Calculated properties

clean (110) facet of Mo, reaction CH3S* → CH3* + S* at a full inhibitor layer of methanethiol (bound by MeSH → CH3S* + ½ H2; 7.8 per nm²), supercell area of 1.54 nm²
functional: transition-state theory on r2SCAN+rVV10
remark: this method missed its lab check on layers' densities and losses; the product can fall back, so it assumes a further step that takes 1 s; the products may lie far above their lowest places
log10(net TOF / s⁻¹) at 150 °C, without competing reactions: 1.9
log10(net TOF / s⁻¹) at 250 °C, without competing reactions: 1.6
log10(net TOF / s⁻¹) at 350 °C, without competing reactions: 1.3
log10(net TOF / s⁻¹) at 450 °C, without competing reactions: 1.1

amorphous form of InGaZnO$_4$, In atom (bonded to 4 O; to 5 O without the defect; 2.59 Å from the defect) at an O vacancy (charge 0; the missing O was bonded to 2 In and 2 Ga; nearest metals In at 1.6 Å, Ga at 2.0 Å, Ga at 2.4 Å, In at 2.6 Å and Zn at 2.9 Å)
functional: r2SCAN meta-GGA
remark: not checked against measurements; a learned potential made the glass; with the core hole its sign may differ
initial-state ΔBE(In 1s) vs. the In mean in the defect-free film: 0.13 eV
defect-induced initial-state shift in the In 1s binding energy of the same atom: 0.29 eV

methyl-functionalized amorphous SiO$_2$ (model of SiOCH) with 2.8 Si-CH$_3$/nm² and 1.4 OH/nm², reaction O-H* + Hf(NMe2)4 → O-Hf(NMe2)3* + HNMe2 (Hf(NMe2)4 = tetrakis(dimethylamido)hafnium), in-plane cell area 1.45 nm², pressure of the gas 10 Pa
functional: transition-state theory on HSE06-D3(BJ)//r2SCAN+rVV10
remark: r2SCAN+rVV10 missed its lab check on sticking probabilities; an upper limit; no saddle was found; one patch of a glass that a learned potential made; the slab may have a lower form
log10 of the fraction of impinging molecules that react at 250 °C: 0.0

Si-C bond breaking by NH$_2$O⁻ in the water-solvated SiF$_3$-CH$_3$ cluster model of a low-permittivity organosilicate, associative pathway, 3 additional explicit waters, etchant concentration 1 mol/L
functional: DLPNO-CCSD(T)/CBS//B3LYP-D4 plus ωB97M-V/SMD solvation
remark: this method missed its lab check
Gibbs free energy barrier at 25 °C (largest rise from the reactants or any preceding minimum): 136.5 kJ mol⁻¹
log10 of the reaction rate per bond in 1/s from the Eyring equation at 25 °C with 1 M etchant: -11.1

gaseous Al(CH3CH(CH3)O)(C2H5)2
functional: PBE0-D3(BJ)
total dipole moment: 0.95 D
HOMO energy: -6.96 eV
theoretical H-L gap: 6.54 eV
zero-point energy: 597.1 kJ mol⁻¹
standard molar entropy at 298 K: 491 J/(mol K)

gas-phase dissociative ionization e⁻ + InCl(OtBu) → In(OtBu) + Cl⁺ + 2 e⁻
functional: PBE0-D3(BJ)//ωB97X-D3(BJ)
remark: not checked against measurements
thermodynamic threshold (T = 0 K): 15.11 eV

monoclinic HfO2 [P21/c], In on Hf's site next to a vacancy of O, charge +2, spin 1/2, on the O site with 3 Hf at a mean 2.08 Å, about C1 symmetry, nucleus: O with 2 Hf at 2.19 to 2.27 Å, 1 In at 2.20 Å and 1 O at 2.50 Å, with the most spin
functional: PBEsol on HSE06 geometries
¹⁷O Fermi contact term: -23.0 MHz
electron–nuclear dipolar coupling constant T for ¹⁷O (A∥ = A$_{iso}$ + 2T): -77.0 MHz
¹⁷O C$_Q$: -7.27 MHz
spin density integrated over the atom's Voronoi cell: 0.518 electrons

O-covered Ir(111) (0.25 ML, fcc sites, 2×2), O atom (bonded to C, and to Ir of the surface) of intact adsorbed CF3COOH, adsorption density 0.98 nm⁻²
functional: PBEsol ΔSCF on r2SCAN+rVV10 geometries
remark: its lab check passed, but had no case like this; at best metastable, as a reacted form is lower; a bond of the surface opens
BE(O 1s) relative to the Fermi edge with single-line experimental calibration: 530.54 eV

O interstitial in amorphous In-Ga-Zn-O (In:Ga:Zn = 2:1:1), at a site where it rests at charge 0 as a peroxide ion, with O bonded to In at 2.25 Å, In at 2.27 Å, In at 2.28 Å, and O bonded to In at 2.15 Å, In at 2.59 Å, Fermi level at the conduction band minimum, against ½O2
functional: DD-PBE0
remark: a learned potential made the glass; not checked against measurements, and a related check on crystals missed; a single hole may be bound too weakly; one site in one model; a lower form of another sort isn't counted
defect formation energy, q = -1: -0.26 eV

free pair of neutral krypton and mercury atoms, lowest electronic state found, classical scattering, repulsive part of the potential, vs. center-of-mass energy
functional: scalar-relativistic CCSD(T)
remark: not checked against measurements
diffusion cross section at 100 eV: 5.34 Å²
diffusion cross section at 300 eV: 3.40 Å²
diffusion cross section at 1000 eV: 1.94 Å²
diffusion cross section at 3000 eV: 1.06 Å²

an isolated pair of neutral Y and Pb atoms, lowest electronic state found, relative to the separate atoms
functional: scalar-relativistic r2SCAN
remark: not checked against measurements; lacks spin-orbit coupling, which matters here
pair potential V(r) at r = 1.8 Å: 12.19 eV
pair potential V(r) at r = 2 Å: 4.678 eV
pair potential V(r) at r = 2.2 Å: 1.063 eV
pair potential V(r) at r = 2.4 Å: -0.612 eV
pair potential V(r) at r = 2.6 Å: -1.517 eV

O interstitial in amorphous In-Ga-Zn-O (In:Ga:Zn = 1:4:1), peroxide dumbbell when relaxed at charge 0, O–Ga 1.96 Å and O–In 2.28 Å at one end, O–Ga 1.97/2.11 Å at the other
functional: HISS
remark: a learned potential made the glass; not checked against measurements, and a related check on crystals missed; a single hole may be bound too weakly; one site in one model
effective U of the defect: -1.56 eV

TiSi$_2$(001) (Strukturbericht C54, clean surface), surface Ti atom (bonded to 7 Si, and to F and N of the adsorbate; 0.1 Å above the adsorbate-free surface's top heavy atom) beside reacted NF3 (split into N (on Si and Ti), F (on Si) and 2 × F (on Ti)), adsorption density 0.64 nm⁻²
functional: r2SCAN+rVV10
remark: the thin slab distorts; the surface is metastable, as it has a lower form; other products may be lower
min. Ti-Si bond distance: 2.63 Å
maximum Ti–Si bond length: 2.91 Å
substrate–adsorbate bond distance d(Ti–F): 1.80 Å
substrate–adsorbate bond distance d(Ti–N): 2.42 Å

the gas-phase dissociative electron attachment e⁻ + Ga(NCO) → Ga⁻ + NCO
functional: r2SCAN-D4//ωB97X-D3(BJ)
remark: not checked against measurements; an atom's spin-orbit lowering may be too small
thermodynamic threshold (T = 0 K): 4.15 eV

TiN (100), bare, reaction Mo(NtBu)2(NMe2)2 → C12H29MoN4* + H* (by C-H scission, with the H going to the surface's N; Mo(NtBu)2(NMe2)2 = bis(tert-butylimido)bis(dimethylamido)molybdenum), supercell area of 1.78 nm²
functional: r2SCAN+rVV10
remark: other bonds change too
partial charge of the reacting Ti atom at the transition state from Bader analysis: 1.89 e
partial charge of the reacting N atom at the transition state from Bader analysis: -1.71 e
partial charge of the reacting C atom at the transition state from Bader analysis: -0.39 e
partial charge of the reacting H atom at the transition state from Bader analysis: 0.37 e

aqueous reaction with reactants H$_2$O$_2$ and Ge(OH)(GeH$_3$)(SiH$_3$)$_2$ and products H$_2$O and Ge(OH)(SiH$_3$)$_2$(OGeH$_3$), undissociated solutes at 1 mol L⁻¹ in pure water, no explicit solvent molecules
functional: ωB97M-V/C-PCM//B3LYP-D4
remark: checked against only a few measurements
ΔG$_{rxn}$ at 25 °C: -357.8 kJ mol⁻¹

SiO$_2$/Mo(100) interface with a thin melt-quenched SiO$_2$ layer on bcc Mo, film areal density 40×10¹⁴ cm⁻², averaged over 2 structural models, A = 159 Å²
functional: r2SCAN meta-GGA
remark: not checked against measurements; a learned potential made the layer; the bare face reconstructs in this cell
fraction of reflected electrons with conserved in-plane wavevector: 0.47
proportion of electrons scattered into another band on reflection: 0.43

uncovered (111) face of rhodium, Cl atom (bonded to H, and to Rh of the surface) of intact adsorbed HCl, adsorption density 1.01 nm⁻²
functional: r2SCAN+rVV10
remark: at best metastable, as a reacted form is lower
r(Cl-H): 1.29 Å
r(Cl_ads–Rh_surf): 2.52 Å
z coordinate relative to the highest non-hydrogen atom of the slab without adsorbate: 2.6 Å

SiO$_2$/4H-SiC stack with (0001) and (000-1) interfaces, C atom (bonded to 1 H at 1.09 Å and 3 Si at 1.86 Å; 0.8 Å into the 4H-SiC from the interface at the C face (000-1) of 4H-SiC) in a stack
functional: HSE06 ΔSCF
remark: atoms' shifts narrowly missed their lab check; one small model of the interface
core-level shift (CLS) of C 1s from its mean binding energy at interior sites of the 4H-SiC: 0.17 eV

m-phase Hf$_{0.5}$Zr$_{0.5}$O$_2$ (P21/c), Sn dopant at 6.25% of cation sites, non-charge-compensated O vacancies at 3.12% of O sites, fully relaxed, single Hf$_{15}$Zr$_{15}$Sn$_2$O$_{62}$ SQS
functional: HSE06 hybrid DFT
remark: not checked against measurements
smallest pseudocubic lattice constant: 5.118 Å
intermediate pseudocubic lattice constant: 5.176 Å
largest of the three pseudocubic cell lengths: 5.321 Å

amorphous In-Zn-O with In:Zn = 1:2, metal with a share of the trapped electrons at an O vacancy (charge 0)
functional: LAK ΔSCF on r2SCAN geometries
remark: not checked against measurements; a learned potential made the glass; some sites may ionize in a larger cell; some sites aren't minima in HSE06; some sites include a lasting rearrangement of the glass
average In 3d binding energy shift of the 3 In atoms coordinated by 5 O, with respect to the In average in the defect-free film: -0.51 eV

Σ5 (310)[001] symmetric tilt grain boundary in L12 Al3Sc
functional: DFT (PBEsol)
remark: not checked against measurements
grain boundary energy: 0.972 J m-2

amorphous mixed oxide of indium, gallium and zinc in the atomic proportions 1:1:4, O atom (neighbours Ga at 1.90 Å (which has 3 O), In at 2.10 Å (4 O), In at 2.20 Å (6 O), Zn at 2.24 Å (4 O); 2.75 Å from the defect) at an O vacancy (charge +1; the missing O was bonded to 1 In, 1 Ga and 1 Zn; nearest metals Ga at 1.7 Å, In at 2.1 Å, Zn at 2.4 Å, In at 3.5 Å and In at 3.5 Å)
functional: r2SCAN meta-GGA
remark: a learned potential made the glass; it may ionize in a larger cell; this form is never the stable one in HSE06
integrated s spin density within the atom's PAW sphere: 0.006 electrons
p-orbital spin population in the atom's PAW sphere: 0.037 electrons

hexafluoroacetylacetone (enol) adsorbed on bare Cu2O(111), coverage 0.81 per nm², reacted: split into C5HO2F6 (on Cu) and H (on O), 1 O-H bond opened
functional: rev-vdW-DF2//r2SCAN+rVV10
remark: not checked against measurements; other products may be lower
reactive adsorption energy E$_{ads}$ vs. gas-phase adsorbate (more negative = stronger binding): -1.33 eV

β-Si3N4 [P63/m], P on N's site, on the N site with 3 Si neighbours at a mean 1.73 Å, net spin 0 μB at charge +2 and 1 μB at charge +1
functional: r2SCAN meta-GGA
remark: one charge is never the lowest (negative U); such values missed their lab check
energy released on relaxing charge state +2 from the equilibrium geometry of charge state +1 to its own: 1.36 eV
Huang–Rhys S of the final charge state +2 after a vertical transition at the geometry of charge state +1: 21
accepting-mode phonon energy ħΩ for charge state +2, along the +2/+1 configuration coordinate: 59 meV
energy released on relaxing charge state +1 from the equilibrium geometry of charge state +2 to its own: 2.04 eV
Huang–Rhys S of the final charge state +1 after a vertical transition at the geometry of charge state +2: 64
accepting-mode phonon energy ħΩ for charge state +1, along the +2/+1 configuration coordinate: 29 meV

electron-induced loss of a singly charged fluorine cation from gas-phase NbOF$_2$ leaving neutral NbOF and 2 free electrons
functional: ωB97M-V//ωB97X-D3(BJ)
remark: not checked against measurements
thermodynamic threshold (T = 0 K): 23.79 eV

Rh(C$_2$H$_5$)F$_2$ on the mixed aluminum/rhodium-terminated RhAl (110) surface
functional: r2SCAN+rVV10//rev-vdW-DF2
remark: the same calculation in rev-vdW-DF2 missed its lab check
reaction energy to form it from solid rhodium and gaseous CH$_4$, HF and H$_2$: 0.44 eV

greenockite (cadmium sulfide), N replacing S
functional: HSE06 hybrid DFT
remark: this charge state isn't settled
nearest-neighbour N–S distance, charge state +3: 1.58 Å
distance of the N atom from the lattice site, charge +3: 2.49 Å
nearest-neighbour N–Cd distance, charge state 0: 2.24 Å
distance of the N atom from the lattice site, charge 0: 0.09 Å

dissociation of adsorbed CHCC to adsorbed CHC and C on the Si termination of PtSi(011) (cell with b < a < c)
functional: optB88-vdW//rev-vdW-DF2
remark: the same calculation in rev-vdW-DF2 missed its lab check; the surface itself rearranges
E$_a$ from the adsorbed reactant: 2.50 eV

amorphous In-Ga-O with In:Ga = 3:1, O atom (bonded to 3 In at 2.02 to 2.21 Å), defect-free quenched configuration #1
functional: LAK on r2SCAN geometries
remark: such values missed their lab check; a learned potential made the glass
¹⁷O C_Q: 4.78 MHz

zinc-blende SiGe, pair made of a Ge-site vacancy and Sb replacing Si, ordered compound, not a random alloy, M$_{tot}$(q = -1) = 0 μB, M$_{tot}$(q = -2) = 1 μB
functional: HISS
remark: it has rearranged away from the named sites; the same atoms are lower as another defect; this method missed its lab check
(-/2-) charge transition level above the VBM: 0.71 eV
(-/2-) charge transition level below the CBM: 0.65 eV

amorphous mixed oxide of indium, gallium and zinc in the atomic proportions 2:1:2, Ga atom (neighbours O at 1.83, 1.86, 1.86 and 1.86 Å; nearest metal Zn at 3.02 Å), defect-free quenched configuration #2
functional: HSE06 ΔSCF on r2SCAN geometries
remark: not checked against measurements; a learned potential made the glass
ΔBE(Ga 2p) relative to the Ga mean in the defect-free film: -0.02 eV